LDA run on PtTl2F6 (P-3m1) finished: formation energy = -1.8 eV per atom
r2SCAN run on RhCoAl2 (Fm-3m) finished: formation energy = -0.8 eV per atom
MACE-MPA-0 (machine-learned potential) run on Sn4Se5Te3 (P3m1, no. 156) (remark: doubtful: it includes the strain energy of another functional's geometry) finished: formation energy = -0.1 eV per atom
r2SCAN run on Hf4ZrCo5 (P4/mmm, no. 123) finished: formation energy = -0.4 eV per atom
HSE06+D3(BJ) run on C10H6P4O4 (Fmmm) (remark: doubtful: it includes the strain energy of another functional's geometry) finished: formation energy = -0.1 eV per atom
PBEsol run on As3Al2N3P2 (Cm, no. 8) finished: formation energy = -0.1 eV per atom
PET-MAD-S 1.6 (machine-learned potential) run on LiBaCa3B3N6 (R-3m) finished: formation energy = -1.3 eV per atom
RPA@PBEsol run on MnRuFeAl (F-43m, no. 216) (remark: not the ground state; doubtful: it includes the strain energy of another functional's geometry) finished: formation energy = -0.3 eV per atom
SevenNet-0 (machine-learned potential) run on Cd2GePbP4 (I-4) finished: formation energy = 0.0 eV per atom
MACE-MPA-0 (machine-learned potential) run on Cu9Zn2 (C2/m) finished: formation energy = 0.0 eV per atom
MACE-MPA-0 (machine-learned potential) run on La2PdHgSb2O2 (P-4m2, no. 115) finished: formation energy = -1.8 eV per atom
SevenNet-l3i5 (machine-learned potential) run on NaInO2 (R-3m, no. 166) finished: formation energy = -1.6 eV per atom
HSE06+D3(BJ) run on NbPt2Se6 (C2/m) (remark: doubtful: it includes the strain energy of another functional's geometry) finished: formation energy = -0.5 eV per atom
AM05 run on Ru3Co3Ni2 (Immm, no. 71) (remark: doubtful: it includes the strain energy of another functional's geometry) finished: formation energy = 0.1 eV per atom
MACE-MPA-0 (machine-learned potential) run on Ta4Co (Ibam, no. 72) finished: formation energy = 0.0 eV per atom
PBEsol run on Ca2Co2Cu (Immm, no. 71) finished: formation energy = 0.1 eV per atom